| formula | system | functional | remark | result |
|---|---|---|---|---|
| gas-phase dissociation Sb(vinyl)⁺ → Sb + C2H3⁺ | - | ωB97M-V//ωB97X-D3(BJ) | not checked against measurements | reaction energy for dissociation at 0 K 3.18 eV |
| reaction of HCl with GeF3–OSiH3 (model compound for oxidized SiGe) that cleaves the Ge–O linkage in aqueous solution | explicit solvation by 3 extra waters, 1 molar etchant in preassociated form, associative channel, distinct from the lowest channel identified | ωB97M-V/SMD//B3LYP-D4 | this method missed its lab check; rough, as a constrained structure stands in for a saddle | Gibbs free energy barrier at 25 °C (largest rise from the reactants or any preceding minimum) 38.5 kJ mol⁻¹ |
| amorphous In-Ga-O with In:Ga = 3:1 | O atom (bonded to 2 In and 1 Ga; 2.76 Å from the defect) at an O vacancy holding two H (charge +2; as one H on metal and a hydroxyl; the missing O was bonded to 1 In and 2 Ga; nearest metals Ga at 1.7 Å, Ga at 2.2 Å, In at 2.4 Å, In at 3.2 Å and Ga at 3.4 Å) | LAK on r2SCAN geometries | such values missed their lab check; a learned potential made the glass; includes a lasting rearrangement of the glass | ¹⁷O quadrupolar coupling constant C_Q 4.28 MHz |
| gas-phase dissociative electron attachment e⁻ + Al(C5Me5) → Al⁻ + C5Me5 | - | r2SCAN-D4//ωB97X-D3(BJ) | not checked against measurements | reaction threshold energy from thermochemistry at 0 K 3.07 eV |
| V_WV_S vacancy complex on adjacent sites in freestanding monolayer 2H-WS2 | - | HSE06 hybrid DFT | a charge is only barely stable | thermodynamically stable charge state with the Fermi level at mid-gap 0.00 e; most positive stable charge state 0.00 e; most negative stable charge state -2 e |
| reaction O2* → 2 O* on Ir(111) precovered with 1.9 (MeCp) per nm² | surface cell area 1.61 nm² | harmonic transition-state theory on optB88-vdW//rev-vdW-DF2 | the same calculation in rev-vdW-DF2 missed its lab check on clean surfaces' barriers; any barrier to entering the layer is left out | decadic logarithm of the reactive sticking coefficient at 300 °C in the absence of blocking by the layer 0.0 |
| electron-induced heterolytic cleavage CF3OCF=CF2 → CF3OCFCF⁺ + F⁻ in the gas phase | parent molecule: perfluoro(methyl vinyl ether) | ωB97M-V//ωB97X-D3(BJ) | not checked against measurements; a ground state's spin is unsure | reaction threshold energy from thermochemistry at 0 K 11.62 eV |
| inward diffusion of N at the Cu(111) surface | 2.0 N atoms/nm², from its most stable site on the surface to that up to 2.15 Å deep | RPBE + harmonic transition-state theory on rescaled rev-vdW-DF2 geometries and vibrations | - | rate constant at 200 °C expressed as log₁₀(k/s⁻¹) 6.4; rate constant at 300 °C expressed as log₁₀(k/s⁻¹) 7.6; rate constant at 400 °C expressed as log₁₀(k/s⁻¹) 8.4 |